crystal & space group & observed & method & calculated bandgap energy [eV] \\
\hline
triclinic NaEu(SeO$_4$)$_2$ & #2 & - & HSE06 & 2.9 \\
FrLiPbS2 & C2/m & - & HSE06 & 2.5 \\
rhombohedral Na$_6$OBr$_4$ & #167 & - & HSE06 & 3.2 \\
BaCaBiI & R-3m & - & HSE06 & 2.3 \\
CaYCuTeS2 & Cmcm & - & r2SCAN & 0.8 \\
monoclinic SeS & #5 & - & HSE06 & 2.4 \\
orthorhombic Al$_2$S$_3$ & #36 & Al2S3 (wurtzite): band gap 4.1 eV (298 K) & HSE06 & 3.7 \\
rhombohedral Mg$_2$AlCr$_3$S$_8$ & #166 & - & HSE06 & 2.8 \\
orthorhombic C$_4$H$_{14}$F$_5$InN$_2$ & #72 & - & r2SCAN+rVV10 & 6.3 \\
Cs2RbI3 & P-3m1 & - & HSE06 & 5.0 \\
trigonal FrSc(SeO$_4$)$_2$ & #147 & - & HSE06 & 6.2 \\
NH4GdP4O12 & C2/c & - & HSE06 & 7.5 \\
Rb3U2NpSe6 & C2/m & - & HSE06 & 1.2 \\
monoclinic C$_{13}$H$_{12}$O$_5$ & #4 & - & HSE06 & 4.3 \\
monoclinic MgNi$_3$(P$_2$O$_7$)$_2$ & #14 & - & HSE06 & 5.3 \\
tetragonal Ti$_2$NiPt$_2$CuAl$_2$ & #115 & - & r2SCAN & 0.0 \\